First-principles data

Calculations on Ti2CoCu (space group P4/mmm) (-0.5% biaxial strain in the (100) plane) with DFT (LDA) yield a density of states within about 0.2 eV of the Fermi level of 1.309 states/eV per atom and a mean Fermi velocity of 2.465 10⁵ m/s. With DFT-PBE, we obtain for cubic Cu2Te (remark: doubtful) a density of states within about 0.2 eV of the Fermi level of 0.059 states/eV per atom. With DFT-PBE, we obtain for SrHg2Si2 (space group Imm2) (-1.2% biaxial strain in the (001) plane) a density of states within about 0.2 eV of the Fermi level of 0.298 states/eV per atom, an energy relative to the unstrained cell of 2.119 meV/atom and a mean in-plane stress, positive in tension of -1.150 GPa. With LAK, we obtain for Zr2CN (space group R-3m) (+2% biaxial strain in the (0001) plane) a density of states within about 0.2 eV of the Fermi level of 0.242 states/eV per atom and a mean Fermi velocity of 8.438 10⁵ m/s. Calculations on Ta3W4Ag (space group Pm) (at 10 GPa) with DFT-PBE yield a density of states within about 0.2 eV of the Fermi level of 0.687 states/eV per atom. Calculations on ZrTaCN (space group P4/mmm) (-0.8% uniaxial strain along [001]) with WC yield a density of states within about 0.2 eV of the Fermi level of 0.326 states/eV per atom and a mean Fermi velocity of 8.792 10⁵ m/s. Calculations on CuSnAl (space group Fmmm) with DFT-PBEsol yield a density of states within about 0.2 eV of the Fermi level of 0.378 states/eV per atom. Calculations on IrCu (space group P-6m2) with DFT-PBE yield a density of states within about 0.2 eV of the Fermi level of 1.173 states/eV per atom, a mean Fermi velocity of 3.010 10⁵ m/s, a shear modulus (Hill average) of 87.57 GPa, a Young's modulus (Hill average) of 233.5 GPa, an elastic constant C11 of 424.8 GPa and an elastic constant C12 of 191.9 GPa. With rSCAN, we obtain for Ga4N (space group P-43m) (on the lattice of Fe4N) a density of states within about 0.2 eV of the Fermi level of 0.426 states/eV per atom. Calculations on SbGaSe2Te (space group Cm) with DFT (LDA) yield a density of states within about 0.2 eV of the Fermi level of 0.192 states/eV per atom. Calculations on NaCl-type GaTe with DFT-PBE yield a density of states within about 0.2 eV of the Fermi level of 0.410 states/eV per atom and a mean Fermi velocity of 11.12 10⁵ m/s. With AM05+U, we obtain for ScTi3C4 (space group Cmmm) (on the lattice of ScTi3N4) a density of states within about 0.2 eV of the Fermi level of 0.243 states/eV per atom.